DFT results

According to r²SCAN, Ga₄CoTh in #63 has a 6d-projected electron count per Th site in the occupied bands of 2.9, a centroid of the occupied Th 6d PDOS (EF = 0) of -2.99 eV, a 5f-projected electron count per Th site in the occupied bands of 0.6, a centroid of the occupied Th 5f PDOS (EF = 0) of -1.50 eV, a 3d-projected electron count per Co site in the occupied bands of 8.0 and a centroid of the occupied Co 3d PDOS (EF = 0) of -1.64 eV.

At the r²SCAN level, Ta3GaN in Cmcm shows a 2p-projected electron count per N site in the occupied bands of 4.0 and a centroid of the occupied N 2p PDOS (EF = 0) of -6.70 eV.

At the r²SCAN level, CoV₂ in #136 shows a 3d-projected electron count per V site in the occupied bands of 4.0, a centroid of the occupied V 3d PDOS (EF = 0) of -1.85 eV, a 3d-projected electron count per Co site in the occupied bands of 7.8 and a centroid of the occupied Co 3d PDOS (EF = 0) of -2.44 eV.

At the r2SCAN+U level, AmMnSbO₆ in #163 shows a 5s-projected electron count per Sb site in the occupied bands of 0.7, an occupied Sb 5s band centre relative to the VBM of -9.42 eV, a 5p-projected electron count per Sb site in the occupied bands of 1.0, an occupied Sb 5p band centre relative to the VBM of -6.26 eV, a 2p-projected electron count per O site in the occupied bands of 4.9 and an occupied O 2p band centre relative to the VBM of -4.18 eV.

According to r²SCAN, Sr2Ir3CuAs4 in P-4m2 has a 4p-projected electron count per As site in the occupied bands of 3.8 and a centroid of the occupied As 4p PDOS (EF = 0) of -4.26 eV.

According to r2SCAN+rVV10, K3Ac3PuSe8 in R-3m has a 5f-projected electron count per Pu site in the occupied bands of 5.0, an occupied Pu 5f band centre relative to the VBM of -1.15 eV, a 4p-projected electron count per Se site in the occupied bands of 4.7 and an occupied Se 4p band centre relative to the VBM of -1.26 eV.

At the r²SCAN level, Y₁₃Lu₃O₂₄ in #1 shows a 2p-projected electron count per O site in the occupied bands of 4.9 and an occupied O 2p band centre relative to the VBM of -1.54 eV.

According to r²SCAN, Ti2As in Pnma has a 3d-projected electron count per Ti site in the occupied bands of 3.1, a centroid of the occupied Ti 3d PDOS (EF = 0) of -1.48 eV, a 4s-projected electron count per As site in the occupied bands of 1.5, a centroid of the occupied As 4s PDOS (EF = 0) of -11.95 eV, a 4p-projected electron count per As site in the occupied bands of 3.9 and a centroid of the occupied As 4p PDOS (EF = 0) of -4.12 eV.

According to r2SCAN+rVV10, K₆SBr₂Cl₂ in #12 has a 3p-projected electron count per K site in the occupied bands of 6.0, an occupied K 3p band centre relative to the VBM of -13.44 eV, a 3p-projected electron count per S site in the occupied bands of 5.5, an occupied S 3p band centre relative to the VBM of -0.09 eV, a 4p-projected electron count per Br site in the occupied bands of 5.8 and an occupied Br 4p band centre relative to the VBM of -2.63 eV.

At the r2SCAN+U level, CoSrTeO₆ in #5 shows a 3d-projected electron count per Co site in the occupied bands of 6.9, an occupied Co 3d band centre relative to the VBM of -3.19 eV, a 5s-projected electron count per Te site in the occupied bands of 0.7, an occupied Te 5s band centre relative to the VBM of -9.02 eV, a 5p-projected electron count per Te site in the occupied bands of 1.2 and an occupied Te 5p band centre relative to the VBM of -5.08 eV.

According to r²SCAN, Ga₃PdNb₁₂ in #47 has a 4d-projected electron count per Nb site in the occupied bands of 4.2, a centroid of the occupied Nb 4d PDOS (EF = 0) of -1.99 eV, a 4d-projected electron count per Pd site in the occupied bands of 9.0, a centroid of the occupied Pd 4d PDOS (EF = 0) of -4.24 eV, a 4s-projected electron count per Ga site in the occupied bands of 1.0 and a centroid of the occupied Ga 4s PDOS (EF = 0) of -7.12 eV.

According to r²SCAN, Cu₅Pt₂Mn in #55 has a 3d-projected electron count per Mn site in the occupied bands of 5.5, a centroid of the occupied Mn 3d PDOS (EF = 0) of -3.13 eV, a 5d-projected electron count per Pt site in the occupied bands of 9.2, a centroid of the occupied Pt 5d PDOS (EF = 0) of -3.39 eV, a 3d-projected electron count per Cu site in the occupied bands of 9.8 and a centroid of the occupied Cu 3d PDOS (EF = 0) of -2.71 eV.

At the r²SCAN level, TcK₂Br₂F₄ in #12 shows a 2p-projected electron count per F site in the occupied bands of 5.6 and an occupied F 2p band centre relative to the VBM of -3.97 eV.

At the r²SCAN level, Ge5Se6 in C2/m shows a 4s-projected electron count per Ge site in the occupied bands of 1.8, a centroid of the occupied Ge 4s PDOS (EF = 0) of -7.28 eV, a 4p-projected electron count per Ge site in the occupied bands of 2.0, a 4p-projected electron count per Se site in the occupied bands of 4.3 and a centroid of the occupied Se 4p PDOS (EF = 0) of -3.18 eV.

According to r²SCAN, CuYP₂ in #129 has a 4d-projected electron count per Y site in the occupied bands of 2.2, a 3d-projected electron count per Cu site in the occupied bands of 9.7, a centroid of the occupied Cu 3d PDOS (EF = 0) of -3.36 eV, a 3p-projected electron count per P site in the occupied bands of 3.8 and a centroid of the occupied P 3p PDOS (EF = 0) of -3.45 eV.

At the r2SCAN+rVV10 level, C20H12CuN2O4 in C2/c shows a 2p-projected electron count per C site in the occupied bands of 2.6, an occupied C 2p band centre relative to the VBM of -5.33 eV, a 2p-projected electron count per O site in the occupied bands of 4.7 and an occupied O 2p band centre relative to the VBM of -3.64 eV.

According to r²SCAN, K4Pa3UO12 in Im-3m has a 3p-projected electron count per K site in the occupied bands of 6.0, an occupied K 3p band centre relative to the VBM of -13.82 eV, a 6d-projected electron count per Pa site in the occupied bands of 1.6, an occupied Pa 6d band centre relative to the VBM of -4.56 eV, a 5f-projected electron count per Pa site in the occupied bands of 1.5 and an occupied Pa 5f band centre relative to the VBM of -3.39 eV.

At the r2SCAN+U level, Tl2PbNpF8 in I-4m2 shows a 2p-projected electron count per F site in the occupied bands of 5.5 and an occupied F 2p band centre relative to the VBM of -3.54 eV.

According to r²SCAN, GaTi₆C₄ in #63 has a 2p-projected electron count per C site in the occupied bands of 3.4 and a centroid of the occupied C 2p PDOS (EF = 0) of -3.18 eV.

According to r²SCAN, Hg₂SrCs₃F₉ in #164 has a 5p-projected electron count per Cs site in the occupied bands of 6.0, an occupied Cs 5p band centre relative to the VBM of -6.03 eV, a 5d-projected electron count per Hg site in the occupied bands of 9.9, an occupied Hg 5d band centre relative to the VBM of -3.94 eV, a 2p-projected electron count per F site in the occupied bands of 5.8 and an occupied F 2p band centre relative to the VBM of -2.21 eV.

According to r2SCAN+rVV10, UInHgCl₆ in #163 has a 5f-projected electron count per U site in the occupied bands of 2.7, an occupied U 5f band centre relative to the VBM of -1.95 eV, a 3p-projected electron count per Cl site in the occupied bands of 5.2 and an occupied Cl 3p band centre relative to the VBM of -3.31 eV.

According to r²SCAN, Pd₉CrZr₂ in #123 has a 4d-projected electron count per Zr site in the occupied bands of 2.8, a centroid of the occupied Zr 4d PDOS (EF = 0) of -3.22 eV, a 3d-projected electron count per Cr site in the occupied bands of 4.8, a centroid of the occupied Cr 3d PDOS (EF = 0) of -1.54 eV, a 4d-projected electron count per Pd site in the occupied bands of 9.3 and a centroid of the occupied Pd 4d PDOS (EF = 0) of -3.04 eV.

According to r²SCAN, GaCu₂Ni₂ in #12 has a 3d-projected electron count per Ni site in the occupied bands of 8.9, a centroid of the occupied Ni 3d PDOS (EF = 0) of -1.67 eV, a 3d-projected electron count per Cu site in the occupied bands of 9.7, a centroid of the occupied Cu 3d PDOS (EF = 0) of -3.32 eV, a 4s-projected electron count per Ga site in the occupied bands of 1.3 and a centroid of the occupied Ga 4s PDOS (EF = 0) of -7.69 eV.

At the r²SCAN level, In₃Ti₁₂Sb in #47 shows a 5s-projected electron count per Sb site in the occupied bands of 1.5, a centroid of the occupied Sb 5s PDOS (EF = 0) of -10.66 eV, a 5p-projected electron count per Sb site in the occupied bands of 3.8 and a centroid of the occupied Sb 5p PDOS (EF = 0) of -4.06 eV.

According to r²SCAN, W₄VNb₅ in #123 has a 4d-projected electron count per Nb site in the occupied bands of 4.3, a centroid of the occupied Nb 4d PDOS (EF = 0) of -2.09 eV, a 3d-projected electron count per V site in the occupied bands of 3.8, a centroid of the occupied V 3d PDOS (EF = 0) of -1.47 eV, a 5d-projected electron count per W site in the occupied bands of 4.9 and a centroid of the occupied W 5d PDOS (EF = 0) of -2.02 eV.

At the r2SCAN+rVV10 level, UTe2Br6 in P-1 shows a 6d-projected electron count per U site in the occupied bands of 2.5, a 5f-projected electron count per U site in the occupied bands of 2.8, an occupied U 5f band centre relative to the VBM of -0.85 eV, a 5s-projected electron count per Te site in the occupied bands of 1.9, an occupied Te 5s band centre relative to the VBM of -10.73 eV and a 5p-projected electron count per Te site in the occupied bands of 3.7.

According to r²SCAN, Y2MgRh2 in Immm has a 4d-projected electron count per Y site in the occupied bands of 2.0, a centroid of the occupied Y 4d PDOS (EF = 0) of -2.23 eV, a 4d-projected electron count per Rh site in the occupied bands of 8.6 and a centroid of the occupied Rh 4d PDOS (EF = 0) of -2.32 eV.

At the r²SCAN level, CrMgB₁₄ in #74 shows a 3d-projected electron count per Cr site in the occupied bands of 4.9, a centroid of the occupied Cr 3d PDOS (EF = 0) of -3.00 eV, a 2p-projected electron count per B site in the occupied bands of 2.4 and a centroid of the occupied B 2p PDOS (EF = 0) of -6.30 eV.

According to r2SCAN+rVV10, Sn₂PaTl₂S₆ in #12 has a 5s-projected electron count per Sn site in the occupied bands of 1.7, a centroid of the occupied Sn 5s PDOS (EF = 0) of -5.44 eV, a 5p-projected electron count per Sn site in the occupied bands of 1.7, a 3p-projected electron count per S site in the occupied bands of 4.5 and a centroid of the occupied S 3p PDOS (EF = 0) of -2.85 eV.

At the r²SCAN level, AlZn₆AgSr₂ in #12 shows a 4d-projected electron count per Ag site in the occupied bands of 9.9, a centroid of the occupied Ag 4d PDOS (EF = 0) of -5.08 eV, a 3d-projected electron count per Zn site in the occupied bands of 10, a centroid of the occupied Zn 3d PDOS (EF = 0) of -7.54 eV, a 3p-projected electron count per Al site in the occupied bands of 3.5 and a centroid of the occupied Al 3p PDOS (EF = 0) of -2.42 eV.

At the r²SCAN level, Ga₃Co₄Sc₂ in #12 shows a 3d-projected electron count per Sc site in the occupied bands of 2.1, a centroid of the occupied Sc 3d PDOS (EF = 0) of -2.23 eV, a 3d-projected electron count per Co site in the occupied bands of 7.9, a centroid of the occupied Co 3d PDOS (EF = 0) of -2.08 eV, a 4s-projected electron count per Ga site in the occupied bands of 1.2 and a centroid of the occupied Ga 4s PDOS (EF = 0) of -7.24 eV.

At the r²SCAN level, W₂Nb in #164 shows a 4d-projected electron count per Nb site in the occupied bands of 4.3, a centroid of the occupied Nb 4d PDOS (EF = 0) of -2.30 eV, a 5d-projected electron count per W site in the occupied bands of 4.9 and a centroid of the occupied W 5d PDOS (EF = 0) of -2.48 eV.